Formula, Space group, Case, Method, Result
PbCa₂I₆, "P3̄1m, no. 162", "neutral Pb on the Ca site (Pb_Ca), 27-atom cell", HSE06+D3(BJ), calculated largest gap near EF 3.769 eV; calculated E_gap (HOMO-LUMO) 3.769 eV
La₂Ba₂SiGe₃, "Cm, no. 8", -, MACE-MPA-0 (machine-learned potential), polycrystalline transverse sound velocity 2.042 km/s; θD from the mean sound velocity 217.0 K
SnTiZrS₆, -, "substitutional Sb on the S site (Sb_S) (site 1 of 2) in a sheet, 1 in 24", LDA, calculated largest gap near EF 0.324 eV; calculated E_gap (HOMO-LUMO) 0.000 eV
CuNiCo (100), "P4/nmm, no. 129", 4.9 Å film, rev-vdW-DF2, average DOS within approximately ±0.2 eV of the Fermi level 1.012 states/eV per atom; electron spin polarization in an energy window around EF -63.03 %; max. atomic spin moment ms 1.813 μ_B
Y₂PTe, "P6₃/mmc, no. 194", -, PBEsol, elastic stiffness coefficient c33 142.4 GPa; elastic stiffness coefficient c44 70.43 GPa; Poisson's ratio (Hill) 0.233; polycrystalline longitudinal sound velocity 5.169 km/s; polycrystalline transverse sound velocity 3.050 km/s; θD from the mean sound velocity 344.3 K
Ni2AuCu, I-4m2, "(100) surface, 7.3 Å film", EAM (force field), γ_surf 1.50 J/m2
chromium diarsenide, "Pnn2, no. 34", "substitutional Ge on the As site (Ge_As), 1 in 24", r2SCAN, total spin moment per cell 0.932 μ_B; max. atomic spin moment ms 3.073 μ_B
Ti₂Hf₃Se₁₀, "P3̄m1, no. 164", "neutral Se vacancy (V_Se) (site 2 of 5), 45-atom cell, from the pure elements", r2SCAN+D3(BJ), E_form 2.25 eV
Li2PdSb, F-43m, "neutral Li vacancy (next to 4 Li and 4 Sb), 32-atom cell, from the pure elements", PET-OMAD-S (machine-learned potential), E_form 0.90 eV
ytterbium trialuminide (311), "Pm3̄m, no. 221", 7.6 Å film, r2SCAN, average nearest-neighbor distance 2.782 Å; film thickness (nucleus to nucleus) 6.720 Å; closest atom–atom distance 2.674 Å
AlAgYLa (110), "P4mm, no. 99", 10.1 Å film, r2SCAN+SOC, γ_surf 1.00 J/m2
Li2MnTeO6, C2, "neutral H interstitial, 30-atom cell", r2SCAN, maximum host-atom displacement 0.364 Å